Computed values

* perovskite SrTiO3 with 6 Hf for Ti in 8 formula units, one quasi-random cell, stress-free: DFT (PBEsol) (remark: not checked against measurements) E_form from 0.25 perovskite-type SrTiO3 and 0.75 perovskite-type SrHfO3 51.2 meV per formula unit